Within PBEsol, the Sb_Cd defect in CdSnP₂ (space group #160) (1 in 7) is found to have a length of lattice vector a of 4.149 angstrom, a lattice parameter c of 20.81 angstrom, a mean dopant-site bond length (CN = 4) of 2.645 angstrom and a volumetric strain based on volume per atom of 2.104 %.

Within r2SCAN, the S_F defect in InH₂F (space group #123) (1 in 8) is found to have a length of lattice vector a of 3.745 angstrom, a lattice parameter c of 4.260 angstrom, a mean dopant-site bond length (CN = 2) of 2.427 angstrom and a volumetric strain based on volume per atom of -1.060 %.